Calculated properties

When the reaction Ta(NMe2)5 → Ta(NMe2)4* + NMe2* (dissociative adsorption) on bare α-Al2O3(0001) (simulation box cross-sectional area: 1.37 nm2) is calculated with RPBE//r2SCAN+rVV10 (remark: r2SCAN+rVV10 missed its lab check on barriers), the E$_{act}$ (adsorbed reactants → TS) is 0.53 eV, the E$_{TS}$ relative to the separated reactants is 0.77 eV, the reverse barrier is 1.94 eV and the overall reaction barrier, taken as the largest uphill energy difference from any earlier to any later state is 0.77 eV.
When N on O's site (in the electrode's outer plane that the polarization points towards; nearest its centre are N at 0.0 Å, W at 1.9 Å and W at 1.9 Å) in a stack of W(001)/o-Hf$_{0.5}$Zr$_{0.5}$O$_2$/W(001) capacitor with an excess of 6.0 O/nm² is calculated with PBEsol on r2SCAN geometries (remark: atoms' shifts narrowly missed their lab check; one small model of the interface; the stack has a lower, rebuilt form; includes a wider rearrangement of the stack; atoms move off their sites), the initial-state W 4f BE with the defect minus that without it, for one atom 3.7 Å from the defect center is 0.33 eV and the initial-state O 1s BE with the defect minus that without it, for one atom 3.8 Å from the defect center is 0.12 eV.
When interstitial H at the core of the 30° Shockley partial dislocation with C core atoms in cubic C1 Si1 in F$\bar{4}$3m (Burgers vector 1/6⟨112⟩, line along ⟨110⟩, glide plane (111), core structure: glide set, with its core atoms paired along the line, one defect per 12.3 Å of line) is calculated with r2SCAN (remark: this method missed its lab check in Si; the core shifts or is rebuilt, so it depends on the defects' spacing), the E$_b$ to the dislocation (E$_b$ > 0 attractive), E$_F$ at midgap, q$_{core}$ = 0, q$_{bulk}$ = +1 is 2.36 eV and the defect–dislocation binding energy for q = -1, positive for attraction is 2.80 eV.
We ran HSE06 on r2SCAN geometries on an In atom (bonded to 6 O; 2.17 Å from the defect) at an O vacancy (charge +2; the missing O was bonded to 2 In and 2 Ga; nearest metals In at 1.8 Å, Ga at 2.1 Å, In at 2.2 Å, Ga at 2.6 Å and Ga at 3.4 Å) in amorphous In-Ga-O with In:Ga = 2:1 (remark: such values missed their lab check, which had only other elements; a learned potential made the glass; includes a lasting rearrangement of the glass) and found that its ¹¹⁵In quadrupole coupling C_Q (eQV_zz/h) is 296 MHz.
We ran PBEsol on perovskite CaTiO3 with 1 Zn for Ti and 2 La for Ca in 8 formula units (lowest arrangement found, stress-free, space group P1, pseudocubic axes a ≤ b ≤ c) (remark: not checked against measurements; the perovskite cell's tilts and polarity may come from its cation order; includes local shifts around the defects) and found that its mean polar displacement Δ_Ti along a is 0.001 Å, its average b-axis polar displacement of titanium atoms is 0.009 Å and its mean Ti polar displacement along the c axis is 0.066 Å.
We ran HSE06-D3(BJ)//r2SCAN+rVV10 on the reaction N2H4(g) → NH2* + NH2* (dissociative adsorption; NH2 goes to the Al atom and NH2 to the N atom) at two bonded surface atoms (bare Al and bare N) on clean AlN(10-10) (1.23 nm² cell) (remark: not checked against measurements) and found that its E$_{ads}$ before reaction (negative = bound) is -2.68 eV and its best-site reaction energy, separated reactants to product (best of the sites found) is -3.17 eV.
We ran HSE06 on r2SCAN geometries on an O atom (bonded to 4 In at 2.12 to 2.27 Å) in amorphous In-Ga-Zn oxide (In:Ga:Zn = 10:1:1) (defect-free, quenched sample 5) (remark: such values missed their lab check; a learned potential made the glass; the sign means little, as η is near 1) and found that its C_Q (e²qQ/h) of ¹⁷O is 3.30 MHz.
We ran rev-vdW-DF2//r2SCAN+rVV10 on the reaction GeCl2(g) + H* → GeHCl2* (insertion in a surface bond) at a surface Si atom on Si(111):H (slab model with a 1.15 nm² lateral cell) (remark: not checked against measurements) and found that its E$_{ads}$ before reaction (negative = bound) is -0.40 eV and its reaction energy from separated reactants to product is -0.67 eV.
When the reaction O(surface) + 1/2 S2(g) → S(surface) + 1/2 O2(g) on initially bare rutile TiO2(110), after replacing 2.6 O per nm² by S (1.15 nm² cell) is calculated with r2SCAN+rVV10 (remark: not checked against measurements; sensitive to the slab's thickness), the mean reaction energy between zero coverage and this coverage is 2.31 eV.
We ran r2SCAN+rVV10 on anatase TiO$_2$ with 1 Ti replaced by Zn plus 1 Zn interstitial per 8 f.u. (most stable of the configurations tested, unstressed) (remark: this method missed its lab check; functionals give different forms of the rutile cell; these methods wrongly put other TiO2 phases below rutile) and found that its ΔE$_{tot}$ w.r.t. the rutile-type phase is 2.0 meV per formula unit.
When the phosphorus recoil atom in cubic Ga1 P1 in F$\bar{4}$3m (single 39.1 eV recoil along [0.32 -0.48 1] in a 144-atom cell at 0 K, 4-fold Ga coordination, launched 26° from the vector to a bonded neighbour, initial line of flight passing 1.0 Å from the Ga atom 2.1 Å ahead) is calculated with PBEsol on r2SCAN geometries (remark: not checked against measurements; may be off, as a trajectory didn't conserve energy well), the trajectory maximum of E$_{pot}$ − E$_{pot}$(perfect crystal) is 24.51 eV.
We ran HSE06 on interstitial H near the interface of SiO2 on Si(001) under 1.5% biaxial compression (1.4 Å into the amorphous SiO2 from interface 1, bonded to 1 Si at charge +1, bonded to 1 O at charge -1) (remark: one site in one model; its rebonding leaves an atom further out short of a bond; the H stays a proton, with its electrons on the stack's own atoms) and found that its total spin moment in charge state -1 is 0.00 Bohr magnetons, its nearest-neighbor distance of the H atom, to O, charge state -1 is 0.959 Å and its intrinsic atomic orbital (IAO) partial charge of H in charge state -1 is 0.38 e.
When Pt_i (intralayer) in free-standing monolayer 2H-MoTe$_2$ is calculated with HSE06 (remark: may be a broken-symmetry spin state; such sites, shapes and spins missed their lab check), the spin magnetic moment per supercell, charge state 0 is 0.0 Bohr magnetons and the spin magnetic moment per supercell, charge state -1 is 1 Bohr magnetons.
When the gas-phase dissociative electron attachment e⁻ + Te(NH2)(NHtBu) → Te(NH2)⁻ + NHtBu is calculated with CCSD(T)//ωB97X-D3(BJ) (remark: not checked against measurements), the thermodynamic threshold energy at 0 K is 0.59 eV.
When an N vacancy near the interface of Al2SiO5 on GaN(0001) (6.2 Å into the GaN from interface 2, the N face, (000-1), of GaN against Al2SiO5, total charge +2, reaction: H in the N vacancy → the vacancy + H on a nearby anion) is calculated with r2SCAN (remark: one path at one site in one model; the products have a lower arrangement; only H's modes are counted; not checked against measurements), the forward-barrier shift from zero-point motion with hydrogen is 0.011 eV, the zero-point energy correction to the forward activation energy, with deuterium is 0.008 eV, the zero-point shift of the backward barrier, protium is -0.157 eV, the ZPE(transition state) − ZPE(final state) for deuterium is -0.111 eV, the ZPE(final state) − ZPE(initial state), H isotope is 0.168 eV and the zero-point energy contribution to ΔE of reaction, with deuterium is 0.119 eV.
When gaseous GaMe2(acac) (name: (acetylacetonato)dimethylgallium) is calculated with binary-encounter-Bethe (BEB) theory on G0W0 levels//ωB97X-D3(BJ) (remark: not checked against measurements), the electron collisional ionisation rate coefficient in a Maxwellian plasma with kT_e = 2 eV is 5.9e-16 m³/s, the electron collisional ionisation rate coefficient in a Maxwellian plasma with kT_e = 3 eV is 4.7e-15 m³/s, the electron collisional ionisation rate coefficient in a Maxwellian plasma with kT_e = 5 eV is 3.1e-14 m³/s and the electron collisional ionisation rate coefficient in a Maxwellian plasma with kT_e = 10 eV is 1.7e-13 m³/s.
We ran r2SCAN on Au$_{\mathrm{Ga}}$ in beta-Ga$_2$O$_3$ (Ga site in a shell of 6 O, mean radius 2.00 Å, charge states -1 and -2 with net moments of 1 μB and 0 μB respectively) (remark: it has rearranged away from the named sites; the host also self-traps holes; such energies were too low in their lab check) and found that its vertical emission energy for radiative hole capture at charge state -2 is 1.25 eV.
We ran optB86b-vdW on r2SCAN geometries on Ga$_{\mathrm{Au}}$ in cubic Al2 Au1 in Fm$\bar{3}$m (remark: not checked against measurements) and found that its defect formation energy of dissolved Ga, chemical potentials fixed by bulk Ga and bulk Au is 1.41 eV.
We ran r2SCAN on a hydroxyl's O at an O vacancy holding two H (charge +2) in amorphous InGaZnO$_4$ cooled from the melt at 3 K/ps (remark: such values missed their lab check; a learned potential made the glass; some sites include a lasting rearrangement of the glass) and found that its ¹⁷O C_Q magnitude (mean of 8 sites) is 5.12 MHz, its minimum magnitude of the ¹⁷O quadrupolar coupling constant C_Q over 8 sites is 2.78 MHz, its maximum magnitude of the ¹⁷O quadrupolar coupling constant C_Q over 8 sites is 6.85 MHz and its 1σ width of the distribution of oxygen-17 quadrupolar coupling (C_Q) magnitudes over 8 sites is 1.23 MHz.
We ran r2SCAN on Ti$_{\mathrm{Al}}$ in trigonal Al3 Ni2 in P$\bar{3}$m1 (lowest-energy inequivalent site) and found that its Ti Bader charge is 1.40 e, its atomic magnetic moment of titanium is 0 Bohr magnetons, its relaxation volume is 3.1 Å³, its d$_{min}$(Ti-Ni) is 2.43 Å and its d$_{min}$(Ti-Al) is 2.90 Å.
We ran r2SCAN ΔSCF on a Ga atom (with a share of the trapped electrons; neighbours O at 1.88, 1.89 and 1.90 Å; nearest metal Ga at 2.51 Å; 2.52 Å from the defect) at interstitial H (charge -1; as a hydroxyl; nearest metals Zn at 2.5 Å, Ga at 2.5 Å, Ga at 2.5 Å, Ga at 2.6 Å and Ga at 2.8 Å) in amorphous Ga-Zn-O with Ga:Zn = 5:1 (remark: not checked against measurements; a learned potential made the glass; metals trap two of the electrons; includes a lasting rearrangement of the glass; without the cell's charged background, about 0.2 eV higher per unit of positive charge) and found that its Ga 2p core-level shift (CLS) from the mean Ga binding energy in the pristine film is -0.53 eV.
We ran HSE06 on a Zn atom (bonded to 4 O at 1.91 to 2.17 Å; 2.3 Å from the defect's centre; 0.2 Å into the amorphous HfO2 from the interface) at interstitial H (charge +1; 1.0 Å into the amorphous InGaZnO4 from the interface) in a stack of amorphous HfO2 on amorphous InGaZnO4 (remark: one small model of the interface) and found that its Zn IAO charge (ground state) is 1.51 e.
We ran r2SCAN+rVV10//rev-vdW-DF2 on the reaction TiCl4* → TiCl3* + Cl* on Al-terminated γ-TiAl(110) precovered with 3.7 CH3CH(CH2)CH3 per nm² (1.37 nm² cell) (remark: the same calculation in rev-vdW-DF2 missed its lab check on clean surfaces' barriers; the layer rearranges into a higher form than its reference, and a lower one may exist; the barrier may be too high, as the path starts above the reactants' lowest state; the surface itself rearranges; may include a further rebuilding of the surface; the slab's lower magnetic state isn't used) and found that its activation energy from the adsorbed reactant is 0.55 eV.
When tetragonal (P42/nmc) HfO$_2$:Ba with Ba at a cation-site fraction of 6.25% and compensating V_O at an O-site fraction of 3.12% (epitaxial constraint: polar phase (111), biaxial strain +2%, orientation of lowest energy for this phase, 1 SQS, Hf$_{30}$Ba$_2$O$_{62}$) is calculated with PBEsol (remark: not checked against measurements; the tetragonal cell is distorted, and is tetragonal only on average), the smallest pseudocubic lattice constant is 5.127 Å, the middle pseudocubic lattice parameter is 5.132 Å and the longest edge of the pseudocubic cell is 5.260 Å.